Crystal; Space group; Case; Method; Effective mass of electrons [m_0]
ordered Ge0.5Si0.5O2; I41md; +1% [110] uniaxial strain; revPBE+D3(BJ); 0.33